DFT results

At the r²SCAN+U+rVV10 level, InVCl4 (space group C2/c) shows a hole effective mass along the a axis of 0.39 m_0, a m_h* (⊥ ab plane) of 5.3 m_0 and a hole effective mass along the b axis of 5.7 m_0. According to DFT-r2SCAN, SrLaMnN4 (space group P21/m) has a hole effective mass along the b axis of 2.9 m_0, a hole eff. mass (17° from bc-plane normal) of 3.8 m_0 and a hole effective mass at 17° from the c axis of 5.5 m_0.